First-principles data

We ran transition-state theory on HSE06-D3(BJ)//r²SCAN+rVV10 with a CCSD(T) cluster correction on the reaction SiH3(g) + H* → SiH4(g) (abstraction by a radical) at a surface Si atom that is rebonded to a step on Si(001)-(2×1)-H surface with SB steps (rebonded) (cell cross-section 4.73 nm² parallel to the surface) (remark: r2SCAN+rVV10 missed its lab check on barriers; a barrierless path may exist; the surface has already gained unpaired spins) and found that its common logarithm of the rate constant in s⁻¹ for the adsorbed reactant to cross the barrier at 400 °C is 11.1 and its common logarithm of the rate constant in s⁻¹ for the adsorbed reactant to cross the barrier at 600 °C is 12.0.